{"formula": "CdSiN2", "sg": "I-42d", "case": "+1.2% biaxial strain in the (001) plane", "xc": "DFT-PBEsol", "cell volume per atom [Å³/atom]": 11.8}
{"formula": "TiTa₂Ge₂", "sg": "#127", "case": "[001]–[100] shear strain: +6.75%", "xc": "DFT (LDA)", "density of states N(E) averaged over approximately E_F ± 0.2 eV [states/eV per atom]": 0.359}
{"formula": "MoCo₇", "sg": "#187", "xc": "DFT-HSE06", "density of states N(E) averaged over approximately E_F ± 0.2 eV [states/eV per atom]": 0.451, "spin polarisation in the vicinity of the Fermi level [%]": -19.22, "maximum site-projected spin moment [μB]": 2.070}
{"formula": "Ti₆AlGa₂N₃", "sg": "#12", "case": "ordered C2/m structure with 67% unlike-atom pairs", "xc": "PET-OMat-S (machine-learned potential)", "cell volume per atom [Å³/atom]": 13.3}